Calculated properties

Cl1 Sc1 Te1, Si-for-Sc substitution (Si_{Sc}) in a sheet, under +1% of biaxial strain in its plane, 25% Si by PBE (remark: doubtful: the moment doesn't fit the electron count, so bands are partly filled on this k-mesh) => net spin moment of the cell 0.875 μB, largest spin moment on one atom 0.193 μB
ZrSnSe4 [Imma] by PBE => volume 27.7 Å³ per atom
trigonal Ge2 S5 Sb1 Sc1 [P3m1], 2D slab, 1 layer by rev-vdW-DF2 => cleavage energy 0.37 J/m²
Ge3Sn2SiN8 [C2] by PET-MAD-S 1.6 (machine-learned potential) => longitudinal speed of sound in a polycrystal 7.219 km/s, transverse speed of sound in a polycrystal 3.912 km/s, elastic Debye temperature 565.8 K